Computed values

LiNbS2 in P-6m2, -1.5% biaxial strain in the (0001) plane, other dimensions held; SevenNet-0 (machine-learned potential); energy relative to the unstrained cell 3.054 meV/atom; mean in-plane stress, positive in tension -2.143 GPa
MgAlPO5 in P2_1/c, [010], [001] shear strain component = +2.25%; GGA-PBEsol; energy relative to the unstrained cell 0.893 meV/atom; shear stress 0.998 GPa